{"formula": "germanium(001) surface", "case": "5.7-Å-thick slab passivated with hydrogen", "xc": "SevenNet-l3i5 (machine-learned potential)", "surface formation energy with respect to the bulk and H₂ molecules [J m⁻²]": 0.715}
{"formula": "2H-Si₀.₅Ge₀.₅(101̄0) surface", "case": "13.5-Å-thick slab passivated with hydrogen", "xc": "PET-MAD-S 1.6 (machine-learned potential)", "surface formation energy with respect to the bulk and H₂ molecules [J m⁻²]": 0.279}